formula & method & shortest distance across [Å] & interface dipole [eV] \\
\hline
PtCoO2(01-12)/YInO3(11-20) interface & r2SCAN+rVV10 & 1.81 & 0.0717 \\
Fm-3m Al(110) on P4/nmm LaCuOSe(102), fit 3 & r2SCAN+rVV10 & 1.82 & 0.910 \\
NbGa3(101)/CdSnAs2(110) interface & r2SCAN+rVV10 & 2.39 & 0.0924 \\
I4/mmm MoSi2(001) on R-3m Ba3V2O8(01-12) & r2SCAN+rVV10 & 1.72 & 1.92 \\